Q: What does PBEsol give for Co3NiSc6Zn2 [I4mm]?
A: The mixing energy relative to Sc3Co2Zn and Sc3Ni2Zn in the P4/mmm structure is 2.493 meV atom⁻¹, the Voigt-Reuss-Hill Poisson ratio ν_VRH is 0.303, the longitudinal sound velocity vl (polycrystalline) is 5.521 km/s, the aggregate shear-wave velocity VS is 2.936 km/s and the elastic-constant Debye temperature TD is 389.2 K.